Compound & Space group & System & Method & Result \\
\hline
Ni$_3$Si & I4/mmm & neutral point defect V$_{\mathrm{Ni}}$ (site 3 of 3), 32 atoms per supercell & DFT-r2SCAN & mean outward shift of the defect site's first shell of neighbours -0.036 Å; largest shift of a host atom 0.125 Å \\
AlGaNiRu & Pmmm & point defect Si$_{\mathrm{Al}}$, 1 of 8 replaced & DFT-r2SCAN & density of states within about 0.4 eV of the Fermi level 0.334 states/eV per atom \\